Simulation summary

crystal	symmetry	case	method	remark	result	measured
hexagonal BaTa2MoO6(11-23)	P-62m	-	r²SCAN	may be polar	specific surface energy 1.53 J/m2	-
Mn3Co4Si	I4/mmm	(001) surface	r²SCAN	-	specific surface energy 2.29 J/m2	-
triclinic CsBiO(SO4)	P-1	-	HSE	-	calculated smallest direct gap 5.33 eV; calculated SOC-corrected band gap 4.65 eV	-
tetragonal TiPt2Zn	P4/mmm	-	r²SCAN	-	magnetic moment 0.00 Bohr magnetons per atom	-
HgAs2O6	P-31m	(10-12) surface	r2SCAN+rVV10	-	specific surface energy 0.85 J/m2	-
hexagonal MgZn3	P63/mmc	-	r²SCAN	-	lowest formation energy of an AB + BA antisite defect pair 0.43 eV	-
tetragonal Pr2NiSb2(001)	I-42d	NSP calculation	r2SCAN+rVV10	-	specific surface energy 1.02 J/m2	-
L12 NbCo3	Pm-3m	-	r²SCAN	-	maximum atomic magnetic moment μ_max 0.85 μ_B; magnetisation μ0M 0.44 T; magnitude of the spin polarisation P at the Fermi energy 91 %; energetic preference for ferromagnetism over the lowest-lying alternative ordering 24.2 meV per magnetic atom	NbCo3 (C15, Fd-3m): saturation moment per atom = 0.128 μB
tetragonal SrNiGa2Ge(110)	I4mm	NSP calculation	r²SCAN	-	E_vac − EF 3.77 eV	-
monoclinic K2B3N4H	P21/c	-	r²SCAN	-	volume per atom 13.3 Å³/atom	-
triclinic Mn3V3O8	P1	-	r²SCAN	the magnetic order is undecided	maximum atomic magnetic moment μ_max 4.06 μ_B; magnetisation μ0M 0.00 T	-
monoclinic RhPtGe2	P21/m	-	r²SCAN	-	E_f -0.57 eV/atom	-
Y3Cu5	Cmcm	-	r²SCAN	-	magnetic moment 0.00 Bohr magnetons per atom	-
ScHfAsP	R3m	-	r2SCAN+rVV10	-	K0 120 GPa	-
orthorhombic Cr2MoO6(130)	Pbcn	on: anion	r2SCAN+U	-	H adsorption energy at an anion site -1.55 eV	-
triclinic CaAl3BO7	P-1	-	HSE	-	calculated smallest direct gap 6.51 eV; mass density 2.96 g cm⁻³; E_hull (compound itself excluded from the hull) 55 meV atom⁻¹	-